When BiO₈Se₂V (P2₁/c) is calculated with PBE0, the calculated minimum direct band gap is 4.76 eV. When minium (O₄Pb₃) is calculated with HSE06, corrected for spin-orbit coupling, the calculated minimum direct band gap is 2.14 eV. When the cesium tin iodide CsSnI₃ (Pnma) is calculated with GGA-PBE (remark: it relaxed far from the starting structure), the calculated minimum direct band gap is 0.83 eV. When 2H-Se₂W (P6₃/mmc) (on the r2SCAN+rVV10 structure) is calculated with LC-ωPBE, the calculated minimum direct band gap is 5.68 eV. Experimentally, it has a smallest direct gap of 1.73 eV (2H).